Calculated properties

Within r²SCAN ΔSCF on r²SCAN+rVV10 geometries, an O atom (bonded to Ru, and to Ga of the surface) of intact adsorbed RuO4 on bare non-crystalline InGaZnO₄ (adsorption density 0.86 nm⁻²) (remark: its lab check passed, but had no case like this; one small patch, and a learned potential made the glass) is found to have an O 1s initial-state shift vs. the substrate line of 1.81 eV.
In on Si's site next to interstitial O in diamond cubic Si (Fd-3m) (charge +1, atom: O with 2 Si at 1.64 to 1.68 Å, part of the defect) was studied in r²SCAN ΔSCF (remark: such values missed their lab check; one k-point can split like atoms by about 0.3 eV), where its initial-state term of ΔEB(O 1s) (reference: interstitial O, defect charge 0) equals 1.18 eV.
An O atom (bonded to H and C) of intact adsorbed HCOOH on bare α-Al2O3(0001) (coverage 0.73 per nm²) was studied in r²SCAN ΔSCF on r²SCAN+rVV10 geometries (remark: at best metastable, as a reacted form is lower), where its O 1s initial-state shift vs. the substrate line equals 4.68 eV.
A surface O atom (bonded to H and 2 La, and to Zr of the adsorbate; donating an H bond to O; 0.1 Å above the adsorbate-free surface's top heavy atom) beside the adsorbed product of the step O-H* + ZrCp(NMe2)3 → O-Zr(C5H5)(NMe2)2* + HNMe2 on hydroxylated hexagonal La2O3(0001), with 10.0 OH per nm² (coverage 0.83 per nm²) was studied in r²SCAN ΔSCF on r²SCAN+rVV10 geometries (remark: its lab check passed, but had no case like this; one of several forms of this termination; the surface is metastable, as it has a lower form; the substrate's O line converged slowly; the product may have lower forms), where its O 1s initial-state shift vs. the substrate line equals 1.38 eV.
Within PBEsol ΔSCF on HSE06 geometries, an O atom (bonded to 2 Si at 1.62 to 1.64 Å with an angle of 144°; 3.5 Å from the defect's centre; 2.8 Å into the Si from the interface) at a regular Si-Si bond with added H (charge 0; spin moment 1 μB; 1.8 Å into the Si from the interface) in a stack of SiO₂/Si(001) stack (structure 2) (remark: atoms' shifts narrowly missed their lab check; one small model of the interface; atoms move off their sites; the passivant doesn't stay bonded at the defect; the named bond stays whole, and another breaks; includes this model's interface dipole) is found to have an initial-state O 1s CLS vs. the mean line of the defect-free a-SiO₂ interior of -0.12 eV and an O 1s binding energy shift arising from final-state effects, relative to the average line inside the amorphous SiO₂ in the absence of the defect of -1.46 eV.
Within r²SCAN ΔSCF on r²SCAN+rVV10 geometries, an O atom (in O4Ru; bonded to Ru, and to C of the surface) of reacted RuO4 (turned into CH3O4Ru (with CH3 from the slab, on Si)) on a-SiO₂ with CH₃ bonded to surface Si at 4.1 groups/nm² (adsorption density 0.69 nm⁻²) (remark: its lab check passed, but had no case like this; one small patch, and a learned potential made the glass; other products may be lower) is found to have an O 1s initial-state shift vs. the substrate line of 1.11 eV.
An O atom (in ClMoO2; bonded to Mo, and to Ge of the surface) of the adsorbed product of the step MoO2Cl2 → MoO2Cl* + Cl* on bare Ge(100), with buckled dimers (p(2×2)) (coverage 0.78 per nm²) was studied in r²SCAN ΔSCF on r²SCAN+rVV10 geometries (remark: not checked against measurements; the product may have lower forms), where its initial-state term of ΔEB(O 1s) relative to O attached to Mo in MoO₂Cl₂ gas equals -0.78 eV.
Within PBEsol ΔSCF on HSE06 geometries, an O atom (bonded to 1 Si at 1.61 Å and 2 Hf at 2.25 to 2.31 Å; 4.6 Å from the defect's centre; 0.2 Å into the monoclinic HfO2 from the interface) at an O vacancy with 2 La in place of 2 Hf beside it (charge -1; spin moment 1 μB; 0.9 Å into the monoclinic HfO2 from the interface) in a stack of monoclinic HfO₂(001)/amorphous SiO₂ stack (remark: atoms' shifts narrowly missed their lab check; one small model of the interface; includes a wider rearrangement of the stack) is found to have an O 1s core-level shift in the initial-state approximation, with respect to the same atom in the absence of the defect of -0.14 eV and a ΔEB^final(O 1s), screening term only, vs. the same atom without the defect of -0.03 eV.